DFT results

The reaction [C4H10O3P]H* + Hf(MeCp)2Me(OMe) → [C4H10O3P]Hf(MeCp)2(OMe)* + CH4 (Hf(MeCp)2Me(OMe) = methoxo(methyl)bis(methylcyclopentadienyl)hafnium) at a full inhibitor layer of butylphosphonic acid (bound by BuPO3H2 + OH* → PC4H10O3* + H2O; 3.3 per nm²) on amorphous HfO2 with 6.7×10¹⁴ OH/cm² (1.19 nm² supercell, gas pressure 10 Pa) was studied in transition-state theory on rev-vdW-DF2//r2SCAN+rVV10 (remark: not checked against measurements; one patch of a glass that a learned potential made; other bonds change too; with estimated vibrations), where its lg(k_rev/s⁻¹), T = 250 °C equals 3.5.